DFT results

crystal, space group, case, theory, result
PtNi7Si4, No. 164, 5 GPa, revPBE, calculated band gap 0.00 eV
Ta5Nb, No. 10, -, PET-MAD-S 1.6 (machine-learned potential), bulk modulus 130 GPa